According to HSE06+D3, KSbI4 (C2/m) has a calculated electronic band gap of 2.06 eV.
At the DD-r²SCANH level, CaSrTi2O6 (I-42m, tetragonal) (pressure: 4 GPa) shows a calculated electronic band gap of 3.99 eV.
At the SCAN level, Na2LaYS4 (P2/m, monoclinic) shows a calculated electronic band gap of 2.81 eV.
According to evGW0@r²SCAN, SrGe2I6 (C2/m, monoclinic) has a calculated electronic band gap of 3.46 eV.
At the HSE06 level, Cr3Au7 (C2/m, monoclinic) (remark: not the ground state) shows a calculated electronic band gap of 0.00 eV.
At the HSE06 level, Sn6Ge5Pb (P3m1, trigonal) shows a calculated electronic band gap of 0.00 eV.
According to MN15, TlAsP2O6 (P2_1, monoclinic) has a calculated electronic band gap of 6.40 eV.
At the HSE06 level, Ca2HgSn (Fm-3m, cubic) shows a calculated electronic band gap of 0.27 eV.
At the rev-vdW-DF2 level, SiP2O6F2 (P-3, trigonal) ((0001) plane strained biaxially by -0.75%) shows a calculated electronic band gap of 6.25 eV.
According to PBEsol, AlPd6Te (P4/mmm, tetragonal) (using the ScPd6Te cell parameters) has a calculated electronic band gap of 0.00 eV.
According to HSE06, Sr2Pd4As3Sb (P-4m2, tetragonal) has a calculated electronic band gap of 0.00 eV.
At the MS-B86bl level, Ni4B (R-3m, rhombohedral) shows a calculated electronic band gap of 0.00 eV.
Experiment gives unstrained InP (phase not stated) a band gap of 1.42 eV (at low temperature). According to HSE03, rocksalt indium monophosphide (uniaxial ε_[110] = +2.4%, ε_⊥ = 0) has a calculated electronic band gap of 0.00 eV.
According to RS-DDH, Ba3SiO5 (tribarium silicate) (I4/mcm, tetragonal) has a calculated electronic band gap of 5.86 eV.
At the PBEsol level, Sc3ZnN (Cmcm) shows a calculated electronic band gap of 0.00 eV.
At the r2SCAN level, Cu7In (Fm-3m, cubic) shows a calculated electronic band gap of 0.00 eV.